* MgGa₂SnO₆ (space group P-3m1), neutral Sn vacancy (V_Sn), 40 atoms per supercell, pure elements as reference: PET-OMat-S (machine-learned potential) (remark: doubtful: it relaxed to a cell whose proportions differ from the given one's by over 8%) formation energy 9.72 eV
* full-Heusler Co₂FeAl, Zn-for-Co substitution (Zn_Co), 1-in-16 replacement: BEEF-vdW (remark: doubtful: it includes the strain energy of another functional's geometry) substitution energy 0.99 eV